{"compound": "polar o-phase (Pca21) Hf0.5Zr0.5O2 (100) film with 6 layers of metal ions and vacuum on both sides", "system": "1:1 replacement of O with NH on both faces, 1 per face per 26 Å² cell, Hf and Zr occupying alternate planes, polar along c", "method": "HSE06 on r2SCAN+rVV10 geometries", "remark": "this method missed its lab check; sensitive to the arrangement of H; the k-mesh can miss a band edge", "bulk-based ionization potential (IP) of the positive polar face [eV]": 7.46, "ionisation potential from the bulk valence band maximum at the negatively polarised face [eV]": 7.68}
{"compound": "polar o-phase (Pca21) HfO2 (110) film with 8 layers of metal ions and vacuum on both sides", "system": "P ∥ c, 4 H2O(ads) per face, 36 Å² cell", "method": "one-shot HSE06 on r2SCAN+rVV10 orbitals and geometries", "remark": "this method missed its lab check; some molecules are loosely bound and turn easily; sensitive to the arrangement of H; the k-mesh can miss a band edge", "bulk-referenced ionization potential (average of the two surfaces) [eV]": 7.51}
{"compound": "polar o-phase (Pca21) ZrO2 (111) film with 5 layers of metal ions and vacuum on both sides", "system": "P ∥ c, F⁻(ads) on the P+ face and H⁺(ads) on the P− face, 1 of each per 46 Å² cell", "method": "r2SCAN+rVV10", "remark": "the same calculation in HSE06 missed its lab check; sensitive to the arrangement of H; the k-mesh can miss a band edge", "bulk-based ionization potential (IP) of the positive polar face [eV]": 7.59, "ionisation potential from the bulk valence band maximum at the negatively polarised face [eV]": 6.46}
{"compound": "free-standing α-Al2O3(01-12) slab (corundum, R-3c) with 14 cation layers", "system": "hkl relative to a 4.8 Å × 4.8 Å × 13.0 Å cell, unpassivated", "method": "r2SCAN+rVV10", "remark": "the same calculation in HSE06 missed its lab check; the k-mesh can miss a band edge", "bulk-referenced ionization potential (average of the two surfaces) [eV]": 7.32}